DFT results

crystal, system, method, remark, "lower bound on the uptake rate on Cu(111) relative to that on SiO2 at 150 °C, as log10", "lower bound on the uptake rate on Cu(111) relative to that on SiO2 at 250 °C, as log10", upper limit of the log10 uptake-rate ratio Cu(111)/SiO2 at 150 °C, upper limit of the log10 uptake-rate ratio Cu(111)/SiO2 at 250 °C
bare Cu(111) versus amorphous SiO2 with 4.1 OH per nm², "initial uptake of pentakis(dimethylamido)tantalum after the inhibitor butanethiol (100 Pa; a full layer wherever it stays), precursor at 10 Pa", transition-state theory on optB88-vdW//r2SCAN+rVV10 (no better than guessing on published processes), "r2SCAN+rVV10 missed its lab check on sticking probabilities; first steps on ideal surfaces, not a film's selectivity; one patch of a glass that a learned potential made; the limits are for a further step that takes 1 s or no time; the slab has a lower form; this approach missed its lab check on selectivity; uptake on Cu(111) is rough", -39.8, -35.8, -29.1, -24.6